DD-r2SCAN gives Ta at an interstitial site in α-gallium nitride (net spin 1 μB at charge +2 and 0 μB at charge +1, in a metastable form at charge +2) (remark: the same atoms are lower as another defect; such values missed their lab check) an E$_{em}$^vert (e⁻ capture, initial q = +2) of 0.65 eV, a vertical photoionization energy for electron emission from charge state +1 of 2.27 eV, a vertical PL energy, valence band hole captured by the defect at q = +1 of 1.42 eV and a vertical photoionization energy for hole emission from charge state +2 of 3.04 eV.

HSE06 predicts that H at an interstitial site paired with a single vacancy in cubic diamond (carbon) (net spin 2 μB at charge -1 and 1 μB at charge -2) (remark: such energies were too low in their lab check) has an E$_{em}$^vert (e⁻ capture, initial q = -1) of 0.72 eV, a vertical photoionization energy for electron emission from charge state -2 of 1.02 eV, a vertical PL energy, valence band hole captured by the defect at q = -2 of 4.28 eV and a vertical photoionization energy for hole emission from charge state -1 of 4.57 eV.